- single Al atom on suspended single-layer 1T-SnS2 with one V_S in the top face: HSE06+rVV10 on r2SCAN+rVV10 geometries (remark: not checked against measurements; may not be converged; a trap on the path costs more to leave; from below, a trap on the path costs more to leave; the highest hop lies on one face, not in the crossing) barrier to pass through the sheet from where it lands (from above) 0.96 eV, barrier to pass through the sheet from where it lands (from below) 2.46 eV
- one Na atom on free-standing monolayer 1H-MoSe2 with two Se vacancies, one in each face and as close as they can be: r2SCAN+rVV10 (remark: not checked against measurements) barrier to pass through the sheet from where it lands 4.33 eV
- one Ir atom on free-standing graphene with a single C vacancy, at 2% biaxial tension: HSE06+rVV10 on r2SCAN+rVV10 geometries (remark: not checked against measurements; the saddle is unconfirmed; leaving the opening costs more) barrier to pass through the sheet from where it lands 2.60 eV
- one Ag atom on free-standing pristine monolayer 1H-WSe2: rev-vdW-DF2 on r2SCAN+rVV10 geometries (remark: not checked against measurements) barrier to pass through the sheet from where it lands 4.74 eV